| Crystal | Symmetry | System | Functional | Result |
|---|---|---|---|---|
| CsRbCd2SbP | P-3m1 | - | PBEsol | elastic stiffness coefficient c44 11.38 GPa; ν_VRH 0.253; polycrystalline P-wave velocity 3.120 km s⁻¹; transverse acoustic velocity vT in polycrystalline form 1.795 km s⁻¹; θD from elastic constants 182.4 K |
| HfWN2 | P-6 | +0.8% equibiaxial strain in (10-10) | LAK | calculated band gap 0.00 eV |